With rev-vdW-DF2, we obtain for the elementary step CH₃C(C)OH* + * → CH₃C(C)O* + H* on Ru(0001) (remark: this method missed its lab check) an E_TS − E_IS, with the adsorbed reactant as initial state of 0.60 eV.
Calculations on the reaction MoCl5 → MoCl4* + Cl* at a full inhibitor layer of p-toluidine (bound by toluidine → C7H8N* + ½ H2; 2.0 per nm²), less one molecule per cell, on clean (110) facet of W (slab cell with a surface area of 1.48 nm²) with optB88-vdW//r²SCAN+rVV10 (remark: not checked against measurements; other bonds change too) yield a ΔE, separated reactants → adsorbed products of -7.10 eV.
Calculations on a metal with a share of the trapped electrons at interstitial H (charge -1; with two electrons trapped on metals) in amorphous InZnO_x (In/Zn = 1/5) with HSE06 on r²SCAN geometries (remark: such values missed their lab check; a learned potential made the glass; most sites may ionize in a larger cell; some sites include a lasting rearrangement of the glass; most sites are probably less stable than at charge +1) yield a zinc-67 quadrupolar coupling magnitude C_Q averaged across 10 sites where the atom is zinc of 18.6 MHz, a lower end of the range of ⁶⁷Zn C_Q magnitudes across 10 sites occupied by zinc of 7.8 MHz, an unsigned ⁶⁷Zn QCC (C_Q), max. over 10 Zn sites of 33.7 MHz and a SD (1σ) of abs(C_Q) for ⁶⁷Zn over 10 Zn sites of 8.6 MHz.
With transition-state theory on r²SCAN+rVV10, we obtain for the reaction WCl5 → WCl4* + Cl* at a full inhibitor layer of aniline (bound by aniline → C6H6N* + ½ H2; 4.5 per nm²), less one molecule per cell, on bare (100) face of TiN (10 Pa gas pressure, 1.78 nm² cell) (remark: not checked against measurements; from a constrained structure, not a true saddle; the adsorbed precursor is ionized, so this holds only at about one per cell; with estimated vibrations) a log₁₀ of the net reaction rate per surface site (s⁻¹) at 250 °C, side reactions ignored of 4.1, a log₁₀ of the net reaction rate per surface site (s⁻¹) at 400 °C, side reactions ignored of 4.0 and a log₁₀ of the net reaction rate per surface site (s⁻¹) at 550 °C, side reactions ignored of 4.0.
Calculations on Zr(NEt2)4 adsorbed on α-cristobalite SiO2(101) with 4.9 single silanols per nm² (coverage 0.61 per nm², reacted: ZrC16H42N4 (with H2 from the surface, on O)) with HSE06-D3//r²SCAN+rVV10 (remark: the same calculation in r2SCAN+rVV10 missed its lab check; other products may be lower) yield an energy change on reactive adsorption of the gas-phase molecule (negative if exothermic) of -2.48 eV.
With transition-state theory on optB88-vdW//r²SCAN+rVV10, we obtain for the reaction Hf(NEtMe)4 → Hf(NEtMe)3* + NEtMe* (with further changes of bonds; Hf(NEtMe)4 = tetrakis(ethylmethylamido)hafnium) on bare C54-TiSi2(001) (1.57 nm² cell, gas at 10 Pa) (remark: r2SCAN+rVV10 missed its lab check on sticking probabilities; includes a rearrangement of the surface; its electronic state is in doubt; other bonds change too; the product can fall back, so it assumes a further step that takes 1 s; the saddle may be that of another motion; the slab has a lower form) a log₁₀ of the net reaction rate per surface site (s⁻¹) at 150 °C, side reactions ignored of -2.1, a log₁₀ of the net reaction rate per surface site (s⁻¹) at 250 °C, side reactions ignored of -1.5, a log₁₀ of the net reaction rate per surface site (s⁻¹) at 350 °C, side reactions ignored of -1.1 and a log₁₀ of the net reaction rate per surface site (s⁻¹) at 450 °C, side reactions ignored of -0.9.
With GGA-PBEsol, we obtain for a 5-atom Co cluster on monolayer h-BN (lowest form found, unreacted with the surface) (remark: the same calculation in r2SCAN+rVV10 missed its lab check; a cluster changed between flat and heaped in this method; the flat form may be barely stable, or a saddle; the flat form isn't level) a per-atom dissociation energy of the supported cluster into isolated adatoms of 2.28 eV, a dissociation energy for loss of one atom as an isolated adatom of 3.01 eV, a formation energy per atom relative to the bulk metal of 2.64 eV, a cluster binding energy per atom with respect to atoms in vacuum (> 0 if bound) of 3.18 eV and a fragmentation energy, N → 3 + 2 atoms, both fragments adsorbed of 3.98 eV.
With LAK, we obtain for Ta₃B₂ (P4/mbm, No. 127) (remark: not checked against measurements) an a-axis ρ₀λ figure of merit in the constant-mean-free-path approximation of 18.3 ×10⁻¹⁶ Ω m², a ρλ along the c axis at constant λ of 11.8 ×10⁻¹⁶ Ω m² and a ρλ averaged over directions at constant λ of 15.4 ×10⁻¹⁶ Ω m².